Calculated properties

Formula; Symmetry; Case; Method; Remark; Result
HfRhP; No. 62; (001)-plane biaxial strain: +3%, cell clamped out of plane; DFT (PBEsol); doubtful; mean density of states in a window of roughly ±0.4 eV centred on EF 0.250 states/eV per atom
RhCu6Pt; No. 187; -; DFT-LDA; -; mean density of states in a window of roughly ±0.2 eV centred on EF 0.600 states/eV per atom
HfZr2S2Te3Se; No. 1; -; rVV10; -; atomic volume 28 Å³/atom
As2S2Se; No. 166; -0.75% (0001) biaxial strain; HSE06+D3; -; "computed lowest direct band-gap energy E_dir 1.473 eV; harmonic average of the effective mass of holes over crystal directions 0.524 m_0; E_strained − E_unstrained 1.122 meV per atom; average in-plane stress (tensile positive) -1.139 GPa"